Computed values

With DFT-HSE06, we obtain for Au3GaTe4 (space group I-42m) a cell volume per atom of 29.9 Å3/atom. Calculations on Mg4Sc5Ni (space group P4/mmm) with MACE-MPA-0 (machine-learned potential) (remark: without LO-TO splitting) yield a highest Γ-point phonon frequency of 225 cm^-1.